## hydroxylated α-quartz SiO2(0001) (9.7 geminal silanols/nm²), etch step (*O)SiF3 + COF2(g) → *OCOF + SiF4(g) (COF2 breaking the last Si-O back bond; once the site has reacted with 1 HF), computational cell spanning 1.44 nm² in the surface plane
HSE06-D3(BJ)//r2SCAN+rVV10 results
remark: not checked against measurements; includes a rearrangement after desorption
desorption energy of the gaseous product: -0.28 eV